## Heusler Co<sub>2</sub>MnGa (Fm-3m), neutral Co-site vacancy, 32 atoms per supercell
GGA-PBEsol results
mean density of states in a window of roughly ±0.4 eV centred on E<sub>F</sub>: 0.828 states/eV per atom
spin polarisation near the Fermi level: 49.15 %
maximum local spin moment: 2.708 μB

## Bi3TaO7 (C2221), neutral Ta vacancy, 44-atom cell, from the pure elements
GGA-PBEsol results
formation energy: 13.39 eV

## tetragonal Mn<sub>2</sub>CoNi<sub>5</sub> (P4/mmm), neutral Mn-site vacancy (next to 12 Ni), 32 atoms per supercell
r²SCAN results
average outward relaxation of the first-neighbor shell around the defect: -0.048 angstrom
maximum atomic displacement in the host lattice: 0.050 angstrom

## rhombohedral Ag<sub>4</sub>Cu<sub>3</sub> (R-3m), neutral Ag-site vacancy (next to 9 Ag and 3 Cu), Ag-rich limit, 28-atom supercell
GGA-PBEsol results
formation energy: 0.89 eV

## rhombohedral Ba<sub>4</sub>ZrTa<sub>2</sub>RuO<sub>12</sub> (R-3m)
r²SCAN results
remark: doubtful
direction-averaged hole mass m<sub>h</sub> (harmonic mean): 7.901 mₑ

## CaPdNiP2, (100) film, about 8 Å thick, with Sr for the outermost Ca
r²SCAN results
workfunction: 3.43 eV

## orthorhombic Ti<sub>3</sub>Ru (010) (Immm), 4.4 Å thin film
rMS-RPBEl results
workfunction: 4.06 eV

## orthorhombic YGeBi (Cmcm), neutral Bi-site vacancy, 30 atoms per supercell
DFT-LDA results
remark: doubtful
mean density of states in a window of roughly ±0.4 eV centred on E<sub>F</sub>: 0.374 states/eV per atom

## tetragonal bismuth oxyselenide (Bi<sub>2</sub>O<sub>2</sub>Se) (I4/mmm), Cd-on-Bi substitution, 1 in every 10 substituted
r2SCAN+D4 results
maximum local spin moment: 0.192 μB

## trigonal MgHgTe<sub>2</sub> (P3m1)
PET-MAD-S 1.6 (machine-learned potential) results
elastic stiffness c44: 11.66 GPa
Poisson's ratio ν<sub>H</sub> in the Hill approximation: 0.335
v<sub>L</sub> (polycrystal): 3.122 km/s
transverse sound velocity v<sub>t</sub> of the polycrystalline aggregate: 1.555 km/s
Θ<sub>D</sub> (elastic): 159.3 K

## β-arsenic telluride (R-3m), Mn-on-As substitution, 1 in every 14 substituted
r2SCAN+rVV10 results
net spin magnetic moment per cell: 4 μB
maximum local spin moment: 4.175 μB

## orthorhombic LiCaAs (001) (Pnma), 3.9 Å thin film
DFT-LDA results
remark: doubtful: it includes the strain energy of another functional's geometry
surface energy σ: 0.80 J m-2

## hexagonal plutonium trichloride (PuCl<sub>3</sub>) (P6<sub>3</sub>/m), (0001) surface, 6.2 Å thin film
GGA-PBEsol results
maximum local spin moment: 4.858 μB

## FeIr3 (Pm-3m), Ge substituting for Fe, 1 in 8
r²SCAN results
a: 3.815 angstrom
doped-site bond distance d<sub>avg</sub>, averaged over the 12 nearest neighbours: 2.718 angstrom
relative variation of the volume per atom: 0.296 %

## trigonal KGaPH (P3m1)
GGA-PBEsol results
incompressibility: 39 GPa

## tetragonal IrRh<sub>6</sub>Zn (P4/mmm), neutral Zn-on-Rh antisite (next to 2 Ir, 8 Rh and 2 Zn), 32 atoms per supercell
r2SCAN-L results
mean density of states in a window of roughly ±0.4 eV centred on E<sub>F</sub>: 1.099 states/eV per atom

## NaSr4B3N6 (Im-3m), neutral Sr vacancy, 28-atom cell, from the pure elements
GGA-PBEsol results
formation energy: 6.49 eV

## trigonal TaNb<sub>2</sub>CN<sub>2</sub> (P3m1), Se-on-C substitution (site 1 of 2), 1 in every 8 substituted
HSE results
mean density of states in a window of roughly ±0.4 eV centred on E<sub>F</sub>: 0.243 states/eV per atom

## AgAlSTe (Cc)
vdW-DF-cx results
direction-averaged hole mass m<sub>h</sub> (harmonic mean): 0.351 mₑ

## tetragonal Ti<sub>2</sub>In<sub>5</sub> (P4/mbm)
r2SCAN+SOC results
mean density of states in a window of roughly ±0.4 eV centred on E<sub>F</sub>: 0.617 states/eV per atom

## rhombohedral cesium hexafluoroosmate(V) (CsOsF<sub>6</sub>) (R-3m)
HSE results
net spin moment: 0.38 Bohr magnetons per atom

## IrSbAs (P21/c), (010) surface, 9.5 Å film
r2SCAN+D3(BJ)-ATM results
theoretical E<sub>g</sub>: 0.00 eV
measured: bulk IrSbAs (phase not stated): band gap = 0.4 eV (ceramic, approximate thermal gap, sintered sample, data up to 800 K, resistivity versus temperature)

## hexagonal LuIrAl (10-10) (P-62m), 12.0 Å thin film
vdW-DF-C09 results
remark: doubtful: it includes the strain energy of another functional's geometry
surface energy σ: 2.08 J m-2

## triclinic Hf<sub>2</sub>Pt<sub>2</sub>Se<sub>3</sub>Te<sub>5</sub> (P1), vanadium-on-Pt substitution (site 2 of 2), 1 in every 4 substituted
r²SCAN results
remark: doubtful: it includes the strain energy of another functional's geometry
substitution energy E<sub>sub</sub>: -0.21 eV